Computed values

r²SCAN on r²SCAN+rVV10 geometries predicts that a surface Zr atom (bonded to 7 O and H; 1.2 Å below the adsorbate-free surface's top heavy atom) beside intact adsorbed SiH2(NHtBu)2 on hydroxylated monoclinic ZrO2(-111) surface (4.5 bridging OH/nm²) (θ = 0.75 nm⁻²) (remark: a bond of the surface opens) has a Zr Bader charge (ground state) of 2.67 e and a net Bader charge of the core-ionized zirconium atom, core-hole charge included of 2.69 e.